Computed values

DFT (LDA) predicts that BeSe in P6_3/mmc, #194 (pressure: 2 GPa) has a directional harmonic mean hole mass ⟨1/mh*⟩⁻¹ of 0.395 m_0.

r2SCAN+D3(BJ) predicts that C4H9NO4Se in Pc, #7 (pressure: 1.5 GPa) has a directional harmonic mean hole mass ⟨1/mh*⟩⁻¹ of 1.785 m_0.

DFT (PBEsol) gives ordered Zr0.75Ti0.25O2 in P-43m, #215 (+1.2% biaxial strain parallel to (001)) (remark: doubtful) a directional harmonic mean hole mass ⟨1/mh*⟩⁻¹ of 2.553 m_0.

DFT (PBEsol) predicts that KAg3HfTe4 in P-43m, #215 has a directional harmonic mean hole mass ⟨1/mh*⟩⁻¹ of 0.495 m_0, a c11 of 41.85 GPa, a c12 of 25.42 GPa and a c44 of -4.99 GPa.

DFT (PBEsol) predicts that Sc3GaAl2N6 in Cm, #8 has a directional harmonic mean hole mass ⟨1/mh*⟩⁻¹ of 0.568 m_0.

DFT (r2SCAN) gives ordered Ti0.5Zr0.5O2 in C2/m, #12 (+1.5% axial strain in the [001] direction) a directional harmonic mean hole mass ⟨1/mh*⟩⁻¹ of 2.485 m_0, a median photon energy hν for optical transitions of 7.344 eV, a total energy per atom referenced to zero strain of 1.514 meV per atom and a σ (uniaxial, tension positive) of 2.593 GPa.

DFT (r2SCAN) predicts that SrSnZr2O6 in R3, #146 has a directional harmonic mean hole mass ⟨1/mh*⟩⁻¹ of 1.272 m_0.

DFT (PBEsol) gives ordered KSbTe0.5Se1.5 in P1, #1 a directional harmonic mean hole mass ⟨1/mh*⟩⁻¹ of 1.132 m_0.

DFT (r2SCAN) predicts that Pb2Hf2ZrO8 in C2/m, #12 (pressure: 20 GPa) has a directional harmonic mean hole mass ⟨1/mh*⟩⁻¹ of 0.763 m_0 and a median photon energy hν for optical transitions of 7.998 eV.

DFT (r2SCAN) gives Cd5ZnSSe5 in P3m1 (-3% biaxial strain in the (0001) plane) a directional harmonic mean hole mass ⟨1/mh*⟩⁻¹ of 0.295 m_0 and a mean in-plane normal stress in the tension-positive convention of -2.676 GPa.

DFT (r2SCAN) gives Cs3NbO8 in I-42m, #121 (remark: doubtful: two programs disagree under PBEsol) a directional harmonic mean hole mass ⟨1/mh*⟩⁻¹ of 5.311 m_0.

DFT (r2SCAN) predicts that HfSn3S7Se in R3m, #160 (-0.8% biaxial strain parallel to (0001)) has a directional harmonic mean hole mass ⟨1/mh*⟩⁻¹ of 0.966 m_0, a total energy per atom referenced to zero strain of 1.065 meV per atom and a mean in-plane normal stress in the tension-positive convention of -0.821 GPa.